Ti2Ta2Ru5Ni (P4mm, #99), uniaxial strain ∥ [100]: -3.6%
functional: PBEsol
density of states within about 0.2 eV of the Fermi energy: 0.764 states/eV per atom
spin polarization near EF: -16.87 %
largest on-site spin moment: 0.343 μB
strain energy: 16.36 meV atom⁻¹
stress along the uniaxial loading direction (positive for tension): -10.04 GPa